Formula & System & Functional & Mean bond length from Mn to the ligand's phenolic O [Å] & Mean bond length from Mn to the ligand's phenolic OH [Å] & Mean bond length from Mn to water [Å] & Number of hydrogen bonds donated to the outer waters & Number of hydrogen bonds accepted from the outer waters \\
\hline
[Mn(C₆H₅O₂)(H₂O)₄]⁺ cation in water & octahedral, sextet, ligand bound by 1 phenolic O and 1 phenolic OH, protonated at coordinated phenolic O; ligand, in any protonation state: catecholate & B3LYP-D4/C-PCM with 12 explicit outer waters & 2.123 & 2.246 & 2.248 & 9 & 6 \\